At the r2SCAN level, V substituting for Cr in Cr2AlB2 [Cmmm] (10% V) shows a near-Fermi-level density of states (DOS, window half-width ≈ 0.4 eV) of 0.619 states/eV per atom.
At the HSE06 level, a neutral Rh vacancy (V_Rh) in Nb3Rh [Fm-3m, cubic] (32-atom supercell) shows a near-Fermi-level density of states (DOS, window half-width ≈ 0.4 eV) of 0.443 states/eV per atom.
At the vdW-DF2 level, a Bi-on-Ti substitution (Bi_Ti) in Ti6O [C2/m, monoclinic] (1 out of 24) shows a near-Fermi-level density of states (DOS, window half-width ≈ 0.4 eV) of 1.046 states/eV per atom.
At the LDA level, an Au-on-Ru substitution (Au_Ru) in marcasite-type ruthenium dinitride (1 out of 8) shows a near-Fermi-level density of states (DOS, window half-width ≈ 0.4 eV) of 0.403 states/eV per atom.
According to r2SCAN, FeCo2Ga [Fm-3m, cubic] (remark: doubtful: the average over energy may be far from the value at the Fermi level itself, and can even change the other way) has a near-Fermi-level density of states (DOS, window half-width ≈ 0.4 eV) of 0.464 states/eV per atom and a spin polarization around the Fermi energy of -21.50 %.
At the r2SCAN level, a neutral La vacancy (V_La) (site 2 of 2) in La3Rh9B2Ge [P-3m1, trigonal] (30-atom supercell) shows a near-Fermi-level density of states (DOS, window half-width ≈ 0.4 eV) of 0.704 states/eV per atom.
At the HSE06+D3(BJ) level, NbSn3S7Se [P3m1, trigonal] shows a near-Fermi-level density of states (DOS, window half-width ≈ 0.4 eV) of 0.139 states/eV per atom.
According to r2SCAN+SOC, a Mg-on-vanadium substitution (Mg_V) in Cu3Au-type VIr3 (12.5% Mg-doped) has a near-Fermi-level density of states (DOS, window half-width ≈ 0.4 eV) of 0.587 states/eV per atom.
According to LDA, Hf substituting for Ti in ZrTiSe3Te [P3m1] (1 in 4) (remark: doubtful) has a near-Fermi-level density of states (DOS, window half-width ≈ 0.4 eV) of 0.305 states/eV per atom.
At the PBEsol level, a neutral interstitial H atom (H_i) in BaCaZnIn [F-43m, cubic] (32-atom supercell) shows a near-Fermi-level density of states (DOS, window half-width ≈ 0.4 eV) of 0.681 states/eV per atom.
According to HSE06, Hf6Re2WPt3 [Cmmm, orthorhombic] has a near-Fermi-level density of states (DOS, window half-width ≈ 0.4 eV) of 0.364 states/eV per atom and a formation energy referenced to the P4/mmm phases of Hf2RePt and Hf2WPt of -0.884 meV atom⁻¹.
At the r2SCAN level, Hf2AlSi2 [Immm] shows a near-Fermi-level density of states (DOS, window half-width ≈ 0.4 eV) of 0.400 states/eV per atom.